First-principles data

formula	symmetry	case	method	remark	result
Zn3HgSe4	Fmm2	Aem2 order	DFT-PBEsol	-	atomic volume 23.9 Å3/atom
PbZnSe$_{2}$ (lead zinc selenide)	I$\bar{4}$2d, #122	-	DFT-PBEsol	-	volumetric mass density 6.983 g/cm^3; mean nearest-neighbour distance 2.576 angstrom; cell parameter a 7.031 angstrom; lattice parameter c 8.285 angstrom; average Pb-site bond length (4 nearest neighbors) 2.983 angstrom
intermetallic Fe$_{2}$Ir$_{2}$Pd$_{3}$	R3m, #160	-	MACE-MPA-0 (machine-learned potential)	without LO-TO splitting	maximum zone-center phonon frequency (no LO-TO splitting) 260 cm^-1
Li2SiSO6	R3	-	DFT (r2SCAN)	-	atomic volume 8.3 Å3/atom
MnB$_{4}$ (manganese boride)	Pnnm, #58	+2.25% strain along [100], no Poisson relaxation	DFT-PBEsol	-	density of electronic states g(E) within roughly 0.2 eV on either side of the Fermi level 0.205 states/eV per atom; spin polarisation of the electronic states near the Fermi level -9.56 %; largest local spin magnetic moment μ$_{spin}$ 0.532 μ_B; total energy per atom referenced to zero strain 5.167 meV atom⁻¹; σ (uniaxial, tension positive) 11.50 GPa
Pt3AgCd2	P4/mmm	-	DFT (r2SCAN)	-	E$_{f}$ -0.24 eV/atom
Cu$_{2}$SnTe$_{3}$ (copper tin telluride)	Cc, #9	P1 ordered phase	DFT-PBEsol	-	density of electronic states g(E) within roughly 0.4 eV on either side of the Fermi level 0.252 states/eV per atom; ΔE relative to the Imm2 configuration 0.963 meV atom⁻¹
ordered Sn$_{0.2}$Si$_{0.8}$C	P3m1, #156	-	SCAN	-	atomic volume 11.4 Å3/atom
LaPtSbO$_{6}$	P$\bar{3}$1m, #162	-	HSE06+BSE	doubtful	E$_{b}$ (lowest direct exciton) 0.771 eV
Y$_{4}$GeBiSe$_{2}$	Imma, #74	-	DFT (r2SCAN)	-	cell parameter a 8.409 angstrom; length of lattice vector b 8.442 angstrom; lattice parameter c 11.92 angstrom; volumetric mass density 6.240 g/cm^3; mean nearest-neighbour distance 2.936 angstrom; shortest center-to-vertex distance in the Se coordination polyhedron 2.928 angstrom
Pt3ZrO	Pm-3m	-	DFT-PBEsol	-	Voigt–Reuss–Hill shear modulus 27.41 GPa; modulus of elasticity (Hill average) 78.67 GPa; single-crystal elastic constant C11 358.0 GPa; single-crystal elastic constant C12 123.4 GPa; single-crystal elastic constant C44 3.53 GPa; Poisson's ratio from the Hill-averaged bulk and shear moduli 0.435
trigonal FeGa$_{2}$S$_{4}$	-	AFM, alternating (10$\bar{1}$0) planes	SOGGA11	-	density of electronic states g(E) within roughly 0.4 eV on either side of the Fermi level 0.519 states/eV per atom; largest local spin magnetic moment μ$_{spin}$ 3.110 μ_B